Computed values

When an N atom (in C2H6N; bonded to 2 C, and to Si of the surface) of the adsorbed product of the step SiMe3(NMe2) → SiMe3* + NMe2* on bare β-Si3N4(0001) (coverage 0.67 per nm²) is calculated with PBEsol ΔSCF on r2SCAN+rVV10 geometries (remark: its lab check passed, but had no case like this; the surface is metastable, as it has a lower form; the product may have lower forms), the N 1s BE (vs. E_vac of the adsorbate-free surface, one-point calibration to experiment) is 403.95 eV and the N 1s chemical shift referenced to the substrate's own N 1s line is 1.14 eV.
When an N atom (in H2MgN; bonded to 2 H and Mg) of the adsorbed product of the step O-Mg(C5H5)* + NH3 → O-Mg(NH2)* + CpH (earlier: MgCp2 binds at O-H and loses Cp as CpH) on α-cristobalite SiO2 (101) with silanol number αOH = 4.9 nm⁻² (single silanols) (surface concentration Γ = 0.61 nm⁻²) is calculated with HSE06 ΔSCF on r2SCAN+rVV10 geometries (remark: its lab check passed, but had no case like this; the product may have lower forms), the N 1s BE (vs. E_vac of the adsorbate-free surface, one-point calibration to experiment) is 402.37 eV.